Simulation summary

| formula | case | functional | remark | ionisation energy of the positively polarised face [eV] | VBM depth below the vacuum level of the negative polar face [eV] | χ (P⁺ surface) [eV] | electron affinity (negative polarization face) [eV] | theoretical band-gap energy (counting any surface states) [eV] |
|---|---|---|---|---|---|---|---|---|
| free-standing rhombohedral (R3) HfO2(111) slab with 5 cation layers | 5.1 × 5.1 × 5.1 Å cell setting, extra F⁻ on the positive side and F in place of O on the negative side, 1 each per 44 Å² cell | one-shot HSE06 on r2SCAN+rVV10 orbitals and geometries | not checked against measurements; it may have no barrier to the lower form; only metastable; the k-mesh can miss a band edge | 8.44 | 7.89 | 2.72 | 2.17 | 5.73 |
| vacuum-separated ZrO2 (101) slab containing 8 cation planes and constructed from the non-centrosymmetric orthorhombic structure (space group Pca2_1) | slab at -3% equibiaxial strain, polar axis along [001], coverage of 1 OH⁻ (positive face) and 1 H⁺ (negative face) per 35 Å² | one-shot HSE06 on r2SCAN+rVV10 orbitals and geometries | not checked against measurements; sensitive to the arrangement of H; the k-mesh can miss a band edge | 6.80 | 6.87 | 1.75 | 1.83 | 5.04 |
| vacuum-separated Hf0.5Zr0.5O2 (111) slab containing 5 cation planes and constructed from the non-centrosymmetric orthorhombic structure (space group Pca2_1) | polarization along the c axis, alternating Hf/Zr layers, per 45 Å² surface cell: 4 adsorbed H2O per side, 1 H⁺ moved from the positive to the negative side | r2SCAN+rVV10 | not checked against measurements; some molecules are loosely bound and turn easily; sensitive to the arrangement of H; the k-mesh can miss a band edge | 6.00 | 5.32 | 1.38 | 0.70 | 4.61 |